{"compound": "C18H15NO2", "space_group": "P21, monoclinic", "system": "at p = 1.5 GPa", "method": "TASK", "calculated smallest direct gap [eV]": 3.720}
{"compound": "Na2Bi2O2SSe", "space_group": "P4mm, tetragonal", "method": "evGW0@r2SCAN", "calculated smallest direct gap [eV]": 2.471}
{"compound": "C24H20ClNO2Te2", "space_group": "P-1, triclinic", "method": "HSE06+D3(BJ)", "calculated smallest direct gap [eV]": 1.367}
{"compound": "CsAgCdSe2", "space_group": "I-4m2, tetragonal", "method": "GW (G0W0 from r2SCAN)", "calculated smallest direct gap [eV]": 1.910, "median energy of the optical transitions [eV]": 6.368}